{"formula": "B19 MoRh", "sg": "No. 51", "xc": "isotropic Eliashberg theory in PBEsol", "isotropic Eliashberg Tc [K]": 1.6, "lab value": "MoRh (A3, P63/mmc): superconducting temperature 1.97 K"}
{"formula": "GeNbTc2", "sg": "No. 225", "xc": "isotropic Eliashberg theory in r²SCAN", "isotropic Eliashberg Tc [K]": 0.0}
{"formula": "rock-salt ScSe", "sg": "Fm-3m", "xc": "isotropic Eliashberg theory in PBEsol", "isotropic Eliashberg Tc [K]": 7.6}
{"formula": "C2NbZr", "sg": "No. 166", "case": "spin-orbit: if heavy", "xc": "isotropic Eliashberg theory in r²SCAN", "isotropic Eliashberg Tc [K]": 6.5}
{"formula": "Al4Ga3", "sg": "No. 166", "case": "spin-orbit: if heavy", "xc": "isotropic Eliashberg theory in r²SCAN", "isotropic Eliashberg Tc [K]": 3.4}
{"formula": "Nb6RbS8", "sg": "No. 174", "xc": "isotropic Eliashberg theory in r²SCAN", "isotropic Eliashberg Tc [K]": 0.7}
{"formula": "B6HfMg2", "sg": "No. 191", "case": "spin-orbit: if heavy", "xc": "Eliashberg theory (on r²SCAN's linear response, with PBEsol's spin-orbit correction)", "isotropic Eliashberg Tc [K]": 1.5, "anisotropic Migdal–Eliashberg critical temperature Tc (r²SCAN, SOC-corrected where applicable) [K]": 41.8, "dimensionless e-ph coupling constant": 0.43, "logarithmic moment ω_log of the Eliashberg spectral function at the r2SCAN level, after any spin-orbit correction [meV]": 52.3, "γ (r2SCAN, with SOC correction if any) [mJ/(mol K²)]": 5.49, "clean-limit London penetration depth (r2SCAN, with any spin-orbit correction) [nm]": 46}
{"formula": "C6Na", "sg": "No. 191", "case": "spin-orbit: if heavy", "xc": "isotropic Eliashberg theory in r²SCAN", "isotropic Eliashberg Tc [K]": 24.5}
{"formula": "Ga2NdZn2", "sg": "No. 139", "xc": "isotropic Eliashberg theory in r²SCAN", "isotropic Eliashberg Tc [K]": 0.0}
{"formula": "B6Ti4Zn", "sg": "No. 65", "xc": "isotropic Eliashberg theory in PBEsol", "isotropic Eliashberg Tc [K]": 0.0}
{"formula": "Nd3Th", "sg": "No. 166", "xc": "isotropic Eliashberg theory in r²SCAN", "isotropic Eliashberg Tc [K]": 6.1}
{"formula": "Ga2Mo3Nb2Ti", "sg": "No. 5", "case": "spin-orbit: if heavy", "xc": "isotropic Eliashberg theory in r²SCAN", "isotropic Eliashberg Tc [K]": 16.9}
{"formula": "Be4Ni5Si4", "sg": "No. 215", "xc": "isotropic Eliashberg theory in r²SCAN", "isotropic Eliashberg Tc [K]": 6.2}
{"formula": "Cl2S4Sc5", "sg": "No. 156", "xc": "isotropic Eliashberg theory in r²SCAN", "isotropic Eliashberg Tc [K]": 6.1}
{"formula": "Ir4B3", "sg": "Fmm2", "case": "spin-orbit: if heavy", "xc": "Eliashberg theory (on r²SCAN's linear response, with PBEsol's spin-orbit correction)", "isotropic Eliashberg Tc [K]": 0.0, "anisotropic Migdal–Eliashberg critical temperature Tc (r²SCAN, SOC-corrected where applicable) [K]": 0.0, "dimensionless e-ph coupling constant": 0.26, "logarithmic moment ω_log of the Eliashberg spectral function at the r2SCAN level, after any spin-orbit correction [meV]": 20.8, "γ (r2SCAN, with SOC correction if any) [mJ/(mol K²)]": 7.32, "λ × mean-squared phonon energy from r2SCAN (SOC correction included, if any) [meV²]": 303}
{"formula": "Sr2AlIrAsO3", "sg": "P4/nmm", "case": "spin-orbit: if heavy", "xc": "Eliashberg theory (on r²SCAN's linear response, with PBEsol's spin-orbit correction)", "isotropic Eliashberg Tc [K]": 6.4, "anisotropic Migdal–Eliashberg critical temperature Tc (r²SCAN, SOC-corrected where applicable) [K]": 6.7, "dimensionless e-ph coupling constant": 1.10, "logarithmic moment ω_log of the Eliashberg spectral function at the r2SCAN level, after any spin-orbit correction [meV]": 8.3, "γ (r2SCAN, with SOC correction if any) [mJ/(mol K²)]": 6.56, "clean-limit London penetration depth (r2SCAN, with any spin-orbit correction) [nm]": 123}
{"formula": "Nb4Sn", "sg": "Cmmm", "xc": "isotropic Eliashberg theory in r²SCAN", "isotropic Eliashberg Tc [K]": 12.1, "lab value": "Nb0.8Sn0.2 (alloy, A15 (Cr3O type), Pm-3n): superconducting temperature 5.6 K (highly disordered, fired at 1800 C for 3 h)"}
{"formula": "Al2GaIr8Sc4Sn", "sg": "No. 123", "xc": "isotropic Eliashberg theory in PBEsol", "isotropic Eliashberg Tc [K]": 0.0}
{"formula": "CoNi4Si8Zn2", "sg": "No. 12", "xc": "isotropic Eliashberg theory in PBEsol", "isotropic Eliashberg Tc [K]": 0.5}
{"formula": "GaIn2S4", "sg": "No. 227", "case": "spin-orbit: if heavy", "xc": "isotropic Eliashberg theory in r²SCAN", "isotropic Eliashberg Tc [K]": 4.5}
{"formula": "MoTc4Si3", "sg": "I4/mcm", "xc": "isotropic Eliashberg theory in PBEsol", "isotropic Eliashberg Tc [K]": 12.7}
{"formula": "C3ScW2", "sg": "No. 166", "xc": "isotropic Eliashberg theory in r²SCAN", "isotropic Eliashberg Tc [K]": 14.8}
{"formula": "YC", "sg": "C2/m", "xc": "isotropic Eliashberg theory in r²SCAN", "isotropic Eliashberg Tc [K]": 1.4}
{"formula": "InLiPb2", "sg": "No. 123", "case": "spin-orbit: if heavy", "xc": "Eliashberg theory (on r²SCAN's linear response, with PBEsol's spin-orbit correction)", "isotropic Eliashberg Tc [K]": 5.5, "anisotropic Migdal–Eliashberg critical temperature Tc (r²SCAN, SOC-corrected where applicable) [K]": 5.6, "dimensionless e-ph coupling constant": 1.29, "logarithmic moment ω_log of the Eliashberg spectral function at the r2SCAN level, after any spin-orbit correction [meV]": 5.3, "γ (r2SCAN, with SOC correction if any) [mJ/(mol K²)]": 9.23, "clean-limit London penetration depth (r2SCAN, with any spin-orbit correction) [nm]": 48}